(010)-oriented orthorhombic Si2Te surface [Cmcm], terminated by Te over Si; r2SCAN+rVV10; energy per unit area to cleave the crystal: 20.6 meV/Å^2; direction-averaged surface stress (tensile positive): 0.1 N/m